[HSE06 on r2SCAN geometries] amorphous In-Ga-Zn oxide (In:Ga:Zn = 10:1:1), O atom (bonded to 4 In; 3.87 Å from the defect) at an O vacancy holding two H (charge +2; as one H on metal and a hydroxyl; the missing O was bonded to 3 In and 1 Zn; nearest metals In at 1.9 Å, In at 2.3 Å, Zn at 2.6 Å, In at 2.8 Å and In at 3.4 Å) (remark: such values missed their lab check; a learned potential made the glass): ¹⁷O quadrupolar coupling constant C_Q = 2.13 MHz
[r²SCAN] amorphous phase of In-Ga-Zn-O with 2:2:1 cation stoichiometry, O atom (bonded to 3 In and 1 Ga at 1.97 to 2.33 Å), defect-free, quenched sample 6 (remark: such values missed their lab check; a learned potential made the glass): ¹⁷O quadrupolar coupling constant C_Q = -2.33 MHz, quadrupolar asymmetry = 0.57
[HSE06 on r2SCAN geometries] amorphous phase of In-Ga-Zn-O with 1:3:2 cation stoichiometry, O atom (bonded to 1 In, 1 Ga and 1 Zn; 1.69 Å from the defect) at interstitial H (charge -1; as a hydroxyl; nearest metals Zn at 2.4 Å, In at 2.7 Å, Ga at 2.7 Å, Zn at 2.7 Å and In at 2.8 Å) (remark: such values missed their lab check; a learned potential made the glass; metals trap two of the electrons, and in HSE06 such forms are almost never as stable as charge +1; includes a lasting rearrangement of the glass; the sign means little, as η is near 1): ¹⁷O quadrupolar coupling constant C_Q = 4.46 MHz
[LAK on r2SCAN geometries] amorphous In-Ga oxide (In:Ga = 1:1), O atom (neighbours In at 2.08 Å (which has 5 O), In at 2.09 Å (5 O), In at 2.14 Å (6 O); 2.43 Å from the defect) at an O vacancy holding one H (charge +1; as H on metal; the missing O was bonded to 3 In and 1 Ga; nearest metals Ga at 1.9 Å, In at 2.2 Å, In at 2.5 Å, In at 2.8 Å and In at 3.2 Å) (remark: such values missed their lab check; a learned potential made the glass): ¹⁷O quadrupolar coupling constant C_Q = 4.52 MHz, quadrupolar asymmetry = 0.55
[HSE06 on r2SCAN geometries] amorphous In-Ga-Zn oxide (In:Ga:Zn = 3:1:2), O atom (bonded to 2 In and 1 Zn at 1.94 to 2.20 Å), defect-free, quenched sample 3 (remark: such values missed their lab check; a learned potential made the glass): ¹⁷O quadrupolar coupling constant C_Q = 3.55 MHz
[LAK on r2SCAN geometries] amorphous InGaZnO4 of low density (5.53 g/cm³), O atom (bonded to 1 In, 1 Ga and 1 Zn at 1.81 to 2.16 Å), defect-free, quenched sample 1 (remark: such values missed their lab check; a learned potential made the glass; the sign means little, as η is near 1): ¹⁷O quadrupolar coupling constant C_Q = -3.20 MHz
[r²SCAN] amorphous phase of In-Ga-Zn-O with 3:1:1 cation stoichiometry, O atom (bonded to 3 In; 3.06 Å from the defect) at an O vacancy (charge 0; the missing O was bonded to 4 In; nearest metals In at 1.9 Å, In at 2.0 Å, In at 2.6 Å, In at 2.6 Å and In at 3.6 Å) (remark: such values missed their lab check; a learned potential made the glass): ¹⁷O quadrupolar coupling constant C_Q = 5.22 MHz, quadrupolar asymmetry = 0.57
[HSE06 on r2SCAN geometries] amorphous phase of In-Ga-Zn-O with 2:1:1 cation stoichiometry, O atom (bonded to 2 In, 1 Ga and 1 Zn; 2.92 Å from the defect) at interstitial H (charge -1; as H on metal; nearest metals Ga at 1.8 Å, In at 2.0 Å, Zn at 2.5 Å, In at 3.1 Å and Ga at 3.2 Å) (remark: such values missed their lab check; a learned potential made the glass; usually not the lowest form at this charge): ¹⁷O quadrupolar coupling constant C_Q = 3.24 MHz
[r²SCAN] amorphous In-Ga-Zn oxide (In:Ga:Zn = 5:1:3), O atom (bonded to 2 In, 1 Ga and 1 Zn at 1.92 to 2.21 Å), defect-free, quenched sample 4 (remark: such values missed their lab check; a learned potential made the glass): ¹⁷O quadrupolar coupling constant C_Q = 1.55 MHz, quadrupolar asymmetry = 0.49
[r²SCAN] am-In2O3, O atom (bonded to 3 In; 3.38 Å from the defect) at interstitial H (charge -1; as a hydroxyl; nearest metals In at 2.6 Å, In at 2.7 Å, In at 3.0 Å, In at 3.1 Å and In at 3.2 Å) (remark: such values missed their lab check; a learned potential made the glass; it may ionize in a larger cell; metals trap two of the electrons, and in HSE06 such forms are almost never as stable as charge +1; includes a lasting rearrangement of the glass): ¹⁷O quadrupolar coupling constant C_Q = 5.23 MHz, quadrupolar asymmetry = 0.48
[r²SCAN] amorphous phase of In-Ga-Zn-O with 4:2:3 cation stoichiometry, O atom (bonded to 1 Ga and 3 Zn at 1.90 to 2.14 Å), defect-free, quenched sample 1 (remark: such values missed their lab check; a learned potential made the glass): ¹⁷O quadrupolar coupling constant C_Q = 3.61 MHz, quadrupolar asymmetry = 0.74
[LAK on r2SCAN geometries] gallium zinc oxide (amorphous, 5 Ga per 1 Zn), O atom (bonded to 2 Ga and 1 Zn; 3.12 Å from the defect) at an O vacancy (charge +2; the missing O was bonded to 3 Ga and 1 Zn; nearest metals Ga at 1.9 Å, Zn at 2.4 Å, Ga at 2.4 Å, Ga at 2.5 Å and Ga at 3.2 Å) (remark: such values missed their lab check; a learned potential made the glass): ¹⁷O quadrupolar coupling constant C_Q = 4.98 MHz
[HSE06 on r2SCAN geometries] indium gallium oxide (amorphous, 1 In per 2 Ga), O atom (bonded to 3 Ga; 3.12 Å from the defect) at interstitial H (charge -1; as a hydroxyl; nearest metals Ga at 2.5 Å, In at 2.6 Å, Ga at 2.6 Å, In at 2.8 Å and Ga at 2.9 Å) (remark: such values missed their lab check; a learned potential made the glass; metals trap two of the electrons, and in HSE06 such forms are almost never as stable as charge +1; includes a lasting rearrangement of the glass): ¹⁷O quadrupolar coupling constant C_Q = 4.80 MHz
[r²SCAN] indium gallium oxide (amorphous, 1 In per 5 Ga), O atom (bonded to 1 In and 2 Ga; 3.51 Å from the defect) at interstitial H (charge -1; as a hydroxyl; nearest metals Ga at 2.5 Å, In at 2.6 Å, Ga at 2.7 Å, Ga at 3.0 Å and Ga at 3.1 Å) (remark: such values missed their lab check; a learned potential made the glass; metals trap two of the electrons, and in HSE06 such forms are almost never as stable as charge +1): ¹⁷O quadrupolar coupling constant C_Q = 4.66 MHz, quadrupolar asymmetry = 0.46
[LAK on r2SCAN geometries] amorphous In-Ga-Zn oxide (In:Ga:Zn = 2:3:1), O atom (bonded to 2 In and 1 Ga; 3.20 Å from the defect) at interstitial H (charge -1; as H on metal; nearest metals Ga at 1.8 Å, In at 2.0 Å, Ga at 2.8 Å, Ga at 3.0 Å and Ga at 3.2 Å) (remark: such values missed their lab check; a learned potential made the glass; usually not the lowest form at this charge): ¹⁷O quadrupolar coupling constant C_Q = 4.73 MHz
[r²SCAN] indium gallium oxide (amorphous, 2 In per 1 Ga), O atom (neighbours Ga at 1.87 Å (which has 4 O), Ga at 1.88 Å (4 O), In at 2.15 Å (5 O); 1.97 Å from the defect) at an O vacancy (charge 0; the missing O was bonded to 3 In and 1 Ga; nearest metals In at 1.7 Å, In at 2.0 Å, Ga at 2.2 Å, In at 2.7 Å and Ga at 3.3 Å) (remark: such values missed their lab check; a learned potential made the glass; includes a lasting rearrangement of the glass): ¹⁷O quadrupolar coupling constant C_Q = 5.31 MHz, quadrupolar asymmetry = 0.27
[HSE06 on r2SCAN geometries] amorphous In-Ga-Zn oxide (In:Ga:Zn = 2:1:2), O atom (bonded to 1 In, 1 Ga and 1 Zn at 1.82 to 2.12 Å), defect-free, quenched sample 1 (remark: such values missed their lab check; a learned potential made the glass): ¹⁷O quadrupolar coupling constant C_Q = 4.82 MHz
[LAK on r2SCAN geometries] gallium zinc oxide (amorphous, 2 Ga per 1 Zn), O atom (bonded to 2 Ga and 1 Zn; 2.50 Å from the defect) at an O vacancy holding one H (charge +1; as H on metal; the missing O was bonded to 3 Ga; nearest metals Ga at 1.8 Å, Ga at 2.0 Å, Ga at 2.3 Å, Zn at 3.2 Å and Ga at 3.3 Å) (remark: such values missed their lab check; a learned potential made the glass): ¹⁷O quadrupolar coupling constant C_Q = 5.16 MHz
[r2SCAN with semicore states] amorphous phase of In-Ga-Zn-O with 1:2:1 cation stoichiometry, O atom (bonded to 3 Ga at 1.85 to 1.91 Å), defect-free, quenched sample 1 (remark: such values missed their lab check; a learned potential made the glass): ¹⁷O quadrupolar coupling constant C_Q = 4.44 MHz
[LAK on r2SCAN geometries] amorphous phase of In-Ga-Zn-O with 4:1:1 cation stoichiometry, O atom (neighbours Ga at 1.91 Å (which has 4 O), Zn at 2.04 Å (4 O), In at 2.14 Å (5 O), In at 2.21 Å (6 O); 3.8 Å from the defect) at an O vacancy (charge +2; the missing O was bonded to 2 In, 1 Ga and 1 Zn; nearest metals Ga at 2.3 Å, In at 2.3 Å, In at 2.5 Å, Zn at 2.7 Å and In at 3.6 Å) (remark: such values missed their lab check; a learned potential made the glass; includes a lasting rearrangement of the glass): ¹⁷O quadrupolar coupling constant C_Q = 1.82 MHz, quadrupolar asymmetry = 0.64
[r²SCAN] amorphous In-Ga-Zn oxide (In:Ga:Zn = 2:1:3), O atom (bonded to 1 Ga and 2 Zn at 1.83 to 1.95 Å), defect-free, quenched sample 1 (remark: such values missed their lab check; a learned potential made the glass): ¹⁷O quadrupolar coupling constant C_Q = 3.70 MHz, quadrupolar asymmetry = 0.84
[LAK on r2SCAN geometries] amorphous phase of In-Ga-Zn-O with 1:1:2 cation stoichiometry, O atom (bonded to 2 In and 2 Zn; 3.03 Å from the defect) at an O vacancy (charge +2; the missing O was bonded to 1 In, 1 Ga and 2 Zn; nearest metals Zn at 1.8 Å, In at 2.3 Å, Zn at 2.5 Å, Zn at 3.0 Å and Ga at 3.1 Å) (remark: such values missed their lab check; a learned potential made the glass; includes a lasting rearrangement of the glass; the sign means little, as η is near 1): ¹⁷O quadrupolar coupling constant C_Q = -2.26 MHz
[LAK on r2SCAN geometries] amorphous In-Ga-Zn oxide (In:Ga:Zn = 1:1:4), O atom (bonded to 2 Ga and 1 Zn; 2.51 Å from the defect) at an O vacancy (charge +2; the missing O was bonded to 1 Ga and 3 Zn; nearest metals Zn at 1.8 Å, Zn at 2.3 Å, Zn at 2.3 Å, Ga at 2.3 Å and Ga at 3.2 Å) (remark: such values missed their lab check; a learned potential made the glass; includes a lasting rearrangement of the glass): ¹⁷O quadrupolar coupling constant C_Q = 5.38 MHz
[HSE06 on r2SCAN geometries] indium zinc oxide (amorphous, 1 In per 5 Zn), O atom (bonded to 5 Zn at 2.01 to 2.13 Å), defect-free, quenched sample 1 (remark: such values missed their lab check; a learned potential made the glass): ¹⁷O quadrupolar coupling constant C_Q = -1.87 MHz